compound & symmetry & case & theory & remark & result \\
\hline
o-hafnium oxide & No. 29 & O–Ti defect pair (O$_\text{i}$–Ti$_\text{Hf}$), charge +2, at a 3-fold site of O, C1 symmetry, local vibrational mode: the 2nd highest of 2, mainly a stretch of O-O & r2SCAN & - & share of the mode's kinetic energy (on the defect's O with the longer distance to its nearest O) 0.49; share of the mode's kinetic energy (on an O 1.48 Å from the defect's O) 0.48 \\
low quartz (silica) & - & Zr–Hf defect pair (Zr$_\text{Si}$–Hf$_\text{Si}$), charge -1, spin 1/2, about C1 symmetry, nucleus: Si with 4 O at 1.58 to 1.63 Å, 5.16 Å from the atom with the most spin & HSE06 & a lower, rearranged state exists; the isotropic part lacks core polarization & principal ²⁹Si hyperfine value (smallest in size) -9.80 MHz; principal ²⁹Si hyperfine value (middle in size) -9.89 MHz; principal ²⁹Si hyperfine value (largest in size) -12.0 MHz \\
Co(iPr-amd)2 adsorbed on Co/Si-terminated CoSi(100) precovered with 2.6 CH3 per nm² & - & 1.56 nm² cell, iPr-amd: N,N'-diisopropylacetamidinate & rev-vdW-DF2 & a bond is so stretched that an adsorbate may be little more than its pieces & shortest bond from adsorbate Co to surface Si 2.23 Å; shortest bond from adsorbate Co to surface Co 2.51 Å; shortest bond from adsorbate N to surface Si 1.87 Å; shortest bond from adsorbate N to surface Co 2.02 Å; longest C-C bond length within the adsorbate 1.55 Å; longest C-N bond length within the adsorbate 1.50 Å \\
alpha-alumina & - & Zn–Cl defect pair (Zn$_\text{Al}$–Cl$_\text{O}$), charge +1, spin 1/2, about C1 symmetry, nucleus: Cl with 3 Al at 2.14 to 2.25 Å and 1 Zn at 2.41 Å, part of the defect, 2.7 Å from the atom with the most spin & r2SCAN on HSE06 geometries & the sign means little, as η is near 1 & quadrupole coupling eQVzz/h of ³⁵Cl 12.2 MHz \\
HfZrO4 & Pc & Al on Zr's site, net spin 2 μB at charge +1 and 1 μB at charge 0 & HISS & the same atoms are lower as another defect; the host also self-traps holes; such values missed their lab check & vertical photoionization energy (hole release from charge +1) 2.55 eV \\
bilayer of H-MoSeTe (Se-Mo-Te from the bottom) on H-MoSeTe (Te-Mo-Se from the bottom) sliding from AbA BcB to AbA CaC stacking & - & stacking notation starts at the bottom, capitals mark anions & LDA & not checked against measurements; the LDA lacks long-range dispersion & interlayer binding energy 14.73 meV/Å² \\
wurtzite GaN & P63mc & F on N's site next to In on Ga's site, charge +1, spin 1/2, about Cs symmetry, nucleus: Ga with 4 N at 1.93 to 1.95 Å, 3.26 Å from the atom with the most spin, mean of 2 alike & r2SCAN on HSE06 geometries & this charge is never the stable one & net spin on the atom (in its Voronoi cell) 0.006 electrons \\
initially bare rutile TiO2(110), after replacing 2.6 O per nm² by S & - & reaction O(surface) + 1/2 S2(g) → S(surface) + 1/2 O2(g), cell area 1.15 nm² & HSE06//r2SCAN+rVV10 & not checked against measurements; sensitive to the slab's thickness & mean reaction energy (from zero up to this coverage) 2.35 eV \\
gaseous [LiI]2 & - & name: lithium iodide dimer & binary-encounter-Bethe (BEB) theory on Hartree-Fock orbitals with an ωB97M-V threshold & this method missed its lab check & peak total electron-impact ionization cross section 14.7 Å² \\
the product complex of the gas-phase ligand exchange Ni(acac)2 + Al(CH3)3 → Ni(acac)(CH3) + Al(acac)(CH3)2 & - & triplet; acac: acetylacetonate & ωB97X-D3(BJ) & - & Al-O distance (bond that the reaction forms) 1.85 Å; Al-O Mayer bond order (bond that the reaction forms) 0.61 \\
O vacancy near the interface of orthorhombic HfO$_{2}$(100) on amorphous Al$_{2}$O$_{3}$ & - & interface 2 + 0.1 Å into o-HfO$_{2}$, 1 aluminum + 2 hafnium neighbours & HISS & one site in one model; a metastable level in HSE06; the same calculation in HSE06 missed its lab check & transition level above valence band of orthorhombic HfO2 (+2/+1) 5.33 eV; transition level above valence band of orthorhombic HfO2 (+1/0) 4.67 eV; transition level above valence band of orthorhombic HfO2 (0/-1) 6.30 eV \\
NH$_{2}$/H-terminated Si(100)-(2×1) (one of each per dimer, all NH$_{2}$ on the same side of the dimer row) & - & F atom (bonded to Si of the surface; one of 3 alike) of reacted NF3 (split into N (on Si) and 3 × F (on Si)), surface concentration Γ = 0.85 nm⁻² & HSE06 ΔSCF on r2SCAN+rVV10 geometries & other products may be lower & core-level F 1s binding energy (from the vacuum level of the adsorbate-free surface, calibrated to one measured line) 690.19 eV \\
amorphous In-Ga-Zn oxide (In:Ga:Zn = 3:2:1) & - & Zn atom (bonded to 4 O; 3.60 Å from the defect) at an O vacancy (charge 0; the missing O was bonded to 1 In, 1 Ga and 1 Zn; nearest metals Zn at 1.5 Å, Ga at 1.7 Å, In at 2.5 Å, In at 3.1 Å and Ga at 3.4 Å) & LAK on r2SCAN geometries & such values missed their lab check; a learned potential made the glass & quadrupole coupling C_Q of ⁶⁷Zn 24.6 MHz \\
bare Ni(111) & - & ordered monolayer of the thiol C10H5F17S (R-SH → RS* + ½ H2, R = 1H,1H,2H,2H-perfluorodecyl), 3.21 molecules per nm², 1 per cell & BEEF-vdW on rev-vdW-DF2 geometries & not checked against measurements; uncertain by about 0.2 μB & change in the ferromagnetic slab's spin moment on coating -0.5 μB per molecule \\
Ta-doped anatase TiO$_{2}$ (I41/amd) with 6.25% of the Ti sites substituted (1.8×10²¹ cm⁻³) & - & neutral dopants in a periodic supercell, undoped r2SCAN lattice parameters, without SOC & LAK on r2SCAN geometries & not checked against measurements & Fermi level above the conduction band edge 0.446 eV \\
cubic Y2O3 & Ia-3 & Al on Y's site next to Ge on Y's site, charge +1, on the Y site with 6 O at 2.28 Å and the Y site with 6 O at 2.25 to 2.33 Å, atom: Ge with 4 O at 1.78 to 1.83 Å, part of the defect & PBEsol ΔSCF on r2SCAN geometries & such values missed their lab check & core-level Ge 2p binding-energy shift (relative to Ge on Y's site at charge +1) -0.17 eV \\
gaseous Fe(chd)(CO)3⁺ & - & doublet, cation of: tricarbonyl(1,3-cyclohexadiene)iron & r2SCAN-D4//ωB97X-D3(BJ) & - & electronic energy of the quartet relative to the doublet 1.19 eV \\
reaction Si2H6* → 2 SiH3* on Si-terminated MnP-type RhSi(011) (axes b < a < c) precovered with 12.6 Si per nm² & - & A = 1.58 nm² & rev-vdW-DF2 & the search may have missed a lower arrangement of the layer & Si-Si distance in the transition state (breaking bond) 2.60 Å; magnitude of the transition state's imaginary frequency (rigid slab) 297 cm-1; net Bader charge on the adsorbate in the transition state 0.02 e; zero-point correction to the forward barrier -0.06 eV \\
the aqueous cleavage of the In-P bond of In(OH)2(H2O)-PH2 (a cluster model of InP) by water & - & 4 further explicit waters, in pure water, hydrolysis & LC-ωPBE-D3(BJ)/SMD//B3LYP-D4 & this method missed its lab check; the change with temperature is unreliable; the metal has fewer neighbors than in many solids, so may react far more easily than its film; the metal may hold too few waters; ωB97M-V's barriers on metals are below measured ones & log10 of the Eyring rate per bond in s⁻¹ (80 °C, in pure water) 0.1; log10 of the Eyring rate per bond in s⁻¹ (160 °C, in pure water) 0.4 \\
3C-silicon carbide & No. 216 & H–C defect pair (H$_\text{i}$–C$_\text{Si}$), 3C, charge state 0, S = 1/2, approx. C_3v symmetry & PBEsol on HSE06 geometries & - & net spin on all the C atoms 0.53 electrons; net spin on all the H atoms 0.03 electrons; net spin on all the Si atoms 0.45 electrons \\
bare, unpassivated (110) In$_{0.5}$Ga$_{0.5}$As & - & surface Ga atom (bonded to 3 As, and to Cl of the adsorbate; 0.4 Å below the adsorbate-free surface's top heavy atom) beside reacted Si2Cl6 (split into Cl5Si2 (on As) and Cl (on Ga)), surface concentration Γ = 0.69 nm⁻² & PBEsol ΔSCF on r2SCAN+rVV10 geometries & its lab check passed, but had no case like this; the alloy is an ordered stand-in; other products may be lower & core-level Ga 2p3/2 binding-energy shift (relative to the substrate's own line) 0.10 eV \\
Si-Si bond cleavage in Si(SiH$_{3}$)(OH)$_{2}$-SiH$_{3}$ (a cluster model of silicon) by F⁻ in aqueous solution & - & 1 extra explicit H2O, 1 M etchant, associative mechanism & ωB97M-V/SMD//B3LYP-D4 & this method missed its lab check; with so few waters the separated reactants lie too high, so the etchant seems too reactive & electronic energy of the product complex relative to the separated reactants -153.6 kJ/mol \\
wurtzite AlN & P63mc & S on N's site next to Si on Al's site, charge +1, spin 1/2, about Cs symmetry, nucleus: Si with 3 N at 1.77 to 1.78 Å and 1 S at 2.30 Å, part of the defect and with the most spin & HSE06 & the isotropic part lacks core polarization & isotropic ²⁹Si hyperfine coupling a -292 MHz; axial ²⁹Si hyperfine coupling b (A∥ = a + 2b) -44.5 MHz \\
InSb (F-43m) with Hg on 3.12% of the In sites (4.5×10²⁰ cm⁻³) & - & periodic array of neutral dopants, at the undoped r2SCAN+rVV10 lattice, no spin-orbit coupling & r2SCAN & not checked against measurements & dopant scattering potential for holes (rms matrix element times cell volume, between states 0.48 Å⁻¹ apart and 0.25 eV from the band edge) 74 eV Å³ \\
amorphous In-Zn-O with In:Zn = 2:1 & - & O atom (bonded to 2 In and 2 Zn; 2.80 Å from the defect) at interstitial H (charge -1; as H on metal; nearest metals In at 1.9 Å, In at 2.0 Å, Zn at 2.5 Å, Zn at 2.8 Å and In at 3.0 Å) & LAK on r2SCAN geometries & such values missed their lab check; a learned potential made the glass; usually not the lowest form at this charge & quadrupole coupling C_Q of ¹⁷O 1.40 MHz \\
aqueous H$_{2}$O$_{2}$/F⁻ oxidation of the Ge-Si bond in a GeH$_{3}$-SiH$_{3}$ cluster representing SiGe & - & extra explicit H2O: 3, etchant: 1 M and preassociated, oxidation: multistep & ωB97M-V/C-PCM//B3LYP-D4 & this method missed its lab check; no saddle was found, so a constrained structure stands in for it & Gibbs energy of the second transition state relative to the separated reactants (Ge-Si breaks, 25 °C) 54.7 kJ/mol \\
the reaction SiH3OCH(CH3)2* → SiH2OCH(CH3)2* + H* on Si/Ti-terminated Ti5Si3(0001) & - & - & rev-vdW-DF2 & the saddle has no imaginary mode on a rigid slab; the program warned about an electronic state; the barrier may be too low, as DFT didn't follow the whole path; it probably has a faster way to split; the saddle is mainly another motion than the bond's breaking & Si-H distance in the transition state (breaking bond) 2.21 Å; net Bader charge on the adsorbate in the transition state -1.21 e; zero-point correction to the forward barrier -0.05 eV \\
a free-standing (101) film of 6 cation layers cut from tetragonal (P42/nmc) ZrO2 & - & indexed on a 3.6 × 3.6 × 5.2 Å cell, bare, doped with 2 Dy for Zr and 1 O vacancy per 45 Å² cell, dopants in the second cation layer & LDA on r2SCAN+rVV10 geometries & the same calculation in r2SCAN+rVV10 missed its lab check; the doped film is only metastable with the dopants in the middle & segregation energy from the film's middle (negative if favorable) -0.405 eV per Dy \\
CH$_{2}$CH(O)CCH* + O* → CHCCH(CH)O* + OH* on Ir(100) & - & - & harmonic transition-state theory on rev-vdW-DF2 & this method missed its lab check on barriers & log10 of the forward rate constant in s⁻¹ (200 °C, per site at unit coverages) 4.1; log10 of the forward rate constant in s⁻¹ (300 °C, per site at unit coverages) 5.7; log10 of the forward rate constant in s⁻¹ (400 °C, per site at unit coverages) 6.8; log10 of the backward rate constant in s⁻¹ (300 °C, per site at unit coverages) 3.3 \\
free-standing (-111) slab of monoclinic (P21/c) HfO$_{2}$ with 6 cation layers & - & p(2×1), clean surfaces, 2 La on Hf sites plus 1 O vacancy per 87 Å², dopants one cation layer below the surface & r2SCAN+rVV10 & not checked against measurements; the k-mesh can miss a band edge & ionisation energy (face near the dopants) 6.66 eV; ionisation energy (far face) 6.84 eV; electron affinity (face near the dopants) 3.05 eV; electron affinity (far face) 3.23 eV; calculated band gap (counting any surface states) 3.61 eV \\
Pd_4 cluster on W(110) with a 1/2 ML (2×1) O overlayer in threefold hollows & - & most stable cluster geometry obtained, surface reaction not included & r2SCAN+rVV10 & this method missed its lab check; a larger cell may hold a lower, longer shape; rests on an intact structure that is metastable against reacting with the surface; this method wrongly makes the bulk metal magnetic & energy per atom relative to the bulk metal 0.49 eV \\
excess boron atom in a-TaN & - & mean over sampled cells, zero-point vibrations neglected & PBEsol on rescaled r2SCAN geometries & not checked against measurements; the glass itself settled at a site, which makes this unsure; a most stable site has a host atom moved to another place, and a lower one may have been missed; a learned potential made the glass & solution energy at the most stable site (per atom, from α-rhombohedral B) -0.60 eV \\